r2SCAN+rVV10 gives HgCd3As2Br2 (P2/m) a crystal density of 6.17 g/cm3 and an energy above the convex hull of competing phases of 24 meV/atom.
r2SCAN meta-GGA gives Dy₂Mn₂BeB₇ (No. 26) a crystal density of 7.21 g/cm3, an energy above the convex hull of competing phases of 22 meV/atom and a total density of states (TDOS) at E_F of 0.15 per eV per atom.
r2SCAN meta-GGA gives Sn₂Ta₂O₉ (No. 15) a crystal density of 7.89 g/cm3, an energy above the convex hull of competing phases of 3 meV/atom and a cohesive energy per atom of 6.22 eV/atom.
r2SCAN meta-GGA gives Ba₃Yb₂Co₂N₄ (No. 56) a crystal density of 6.73 g/cm3, an energy above the convex hull of competing phases of 130 meV/atom, a cohesive energy per atom of 4.28 eV/atom and a total density of states (TDOS) at E_F of 0.71 per eV per atom.
r2SCAN meta-GGA predicts that Fe₄GaGeTe₃ (No. 164) has a crystal density of 6.07 g/cm3, an energy above the convex hull of competing phases of 43 meV/atom, a cohesive energy per atom of 3.72 eV/atom and a total density of states (TDOS) at E_F of 0.33 per eV per atom.
Experiment gives MgBr2·6H2O (C2/m) a density of 2 g/cm³ (monoclinic, 298 K). r2SCAN+rVV10 gives MgBr₂·6H₂O (No. 12) a crystal density of 2.18 g/cm3, an energy above the convex hull of competing phases of -1 meV/atom and a cohesive energy per atom of 3.59 eV/atom.
r2SCAN meta-GGA gives ordered Mg₀.₅Cd₀.₅ (No. 221) a crystal density of 5.45 g/cm3, a cohesive energy per atom of 1.48 eV/atom and a total density of states (TDOS) at E_F of 0.313 per eV per atom.
r2SCAN meta-GGA gives HoTm (No. 187) a crystal density of 8.88 g/cm3 and a total density of states (TDOS) at E_F of 0.84 per eV per atom.
r2SCAN+rVV10 predicts that SrZn₂Sb₂ (No. 62) has a crystal density of 5.90 g/cm3 and a cohesive energy per atom of 2.76 eV/atom.
r2SCAN meta-GGA predicts that Bi₄WO₈Te (No. 46) has a crystal density of 9.29 g/cm3, an energy above the convex hull of competing phases of 7 meV/atom and a cohesive energy per atom of 4.53 eV/atom.
r2SCAN meta-GGA gives GdAlNb₂O₆ (No. 12) a crystal density of 6.20 g/cm3, an energy above the convex hull of competing phases of 48 meV/atom and a cohesive energy per atom of 6.83 eV/atom.
r2SCAN+rVV10 gives Hg₂TeF₅ (No. 8) a crystal density of 7.18 g/cm3, an energy above the convex hull of competing phases of 21 meV/atom, a cohesive energy per atom of 2.78 eV/atom and a total density of states (TDOS) at E_F of 0.03 per eV per atom.